Calculations on the elementary step RuO₃* → RuO₂* + O* on the Ru/Si-terminated (110) surface of RuSi in the CsCl structure type with r²SCAN+rVV10//rev-vdW-DF2 (remark: the same calculation in rev-vdW-DF2 missed its lab check; the surface itself rearranges; only an estimate, as no saddle converged; a reactant or product has no intact minimum) yield an energy of the transition state relative to the gas-phase reactant of -4.75 eV.

Calculations on the gas-phase reaction CH3C(CH2)NC(CH3)NCCH2 → CH3C(CH2)NCCH2 + CH2CNH with r²SCAN+rVV10//PBE0-D3(BJ) (remark: not checked against measurements) yield a reaction enthalpy at 298 K of 123.1 kJ/mol.